Computed values

DFT-LDA gives 2H-SiC(10-10) (P63mc, #186) (5.3 Å slab, dangling bonds saturated with H) a surface formation energy with respect to the bulk and H2 molecules of -0.106 J/m2.

PET-MAD-S 1.6+D3(BJ) (machine-learned potential) predicts that 4H-Ge(10-10) (6.9 Å slab, dangling bonds saturated with H) has a surface formation energy with respect to the bulk and H2 molecules of 0.482 J/m2.

PET-OMat-S (machine-learned potential) gives the (0001) surface of SnGe (R-3m) (7.1 Å film, hydrogen-capped) a surface formation energy with respect to the bulk and H2 molecules of 0.351 J/m2.

SevenNet-0 (machine-learned potential) gives zinc-blende SiGe(110) (15.7 Å slab, dangling bonds saturated with H) a surface formation energy with respect to the bulk and H2 molecules of 0.138 J/m2.

RPBE gives diamond cubic Si(111) (Fd-3m, #227) (12.6 Å slab, dangling bonds saturated with H) a surface formation energy with respect to the bulk and H2 molecules of 0.025 J/m2.

DFT-LDA predicts that the (100) surface of Si3GeSn2 (Imm2) (4.1 Å film, hydrogen-capped) (remark: doubtful: it includes the strain energy of another functional's geometry) has a surface formation energy with respect to the bulk and H2 molecules of 0.064 J/m2.

DFT-LDA gives SnSi3(11-20) (P3m1, #156) (8.1 Å slab, dangling bonds saturated with H) (remark: doubtful: it includes the strain energy of another functional's geometry) a surface formation energy with respect to the bulk and H2 molecules of 0.004 J/m2.

r2SCAN meta-GGA gives SiSn(010) (Imm2, #44) (7.4 Å slab, dangling bonds saturated with H) a surface formation energy with respect to the bulk and H2 molecules of 0.225 J/m2.

DFT (PBE) predicts that the (010) surface of SnSi2Ge3 (Cm) (8.1 Å film, hydrogen-capped) (remark: doubtful: it includes the strain energy of another functional's geometry) has a surface formation energy with respect to the bulk and H2 molecules of 0.245 J/m2.

DFT (PBE) predicts that the (10-11) surface plane of lonsdaleite (C) (16.4 Å slab, dangling bonds saturated with H) has a surface formation energy with respect to the bulk and H2 molecules of -0.954 J/m2.

DFT (PBE) predicts that SnGe3(11-20) (R3m, #160) (6.3 Å slab, dangling bonds saturated with H) (remark: doubtful: it includes the strain energy of another functional's geometry) has a surface formation energy with respect to the bulk and H2 molecules of 0.354 J/m2.

PET-MAD-S 1.6 (machine-learned potential) predicts that SnSiGe2(010) (Fmm2, #42) (9.9 Å slab, dangling bonds saturated with H) has a surface formation energy with respect to the bulk and H2 molecules of 0.532 J/m2.

r2SCAN meta-GGA predicts that the (100) surface of Ge2Si (C2/m) (5.9 Å film, hydrogen-capped) has a surface formation energy with respect to the bulk and H2 molecules of 0.242 J/m2.

MACE-MPA-0 (machine-learned potential) gives the (100) surface of SiGe5 (I-4m2) (6.0 Å film, hydrogen-capped) a surface formation energy with respect to the bulk and H2 molecules of 0.304 J/m2.

PET-OMAD-S (machine-learned potential) gives the (0001) surface of hexagonal diamond Sn (P63/mmc) (15.4 Å film, hydrogen-capped) a surface formation energy with respect to the bulk and H2 molecules of 0.412 J/m2.